Q: What does DFT-PBE give for the (100) surface of Nb2CN (C2/m) (6.7 Å film)?
A: The work function is 3.38 eV.

Task: estimate the DFT-PBE result for the (110) surface of W3Mo2 (C2/m) (4.2 Å film).
Answer: work function 4.23 eV

Task: estimate the RPBE result for the (100) surface of Ni2CuSn (Ama2) (8.6 Å film).
Answer: work function 4.37 eV

Task: estimate the hybrid DFT (HSE06) result for a sheet of Sn3H (with Br for the outermost H).
Answer: work function 6.11 eV

Task: estimate the DFT-PBEsol result for the (11-20) surface of MnFe3 (P-6m2) (7.3 Å film) (remark: doubtful).
Answer: work function 4.55 eV

Q: What does optB86b-vdW give for a thin (001)-oriented layer of CrB (about 9 Å thick, with Mo for the outermost Cr)?
A: The work function is 4.47 eV.

Task: estimate the DFT-PBEsol result for InGaNSb(11-20) surface (R3m, No. 160) (5.8 Å film) (remark: doubtful).
Answer: work function 4.67 eV

Q: What does optB88-vdW give for TiCrO4(100) surface (Cmmm, No. 65) (9.6 Å film)?
A: The work function is 6.47 eV.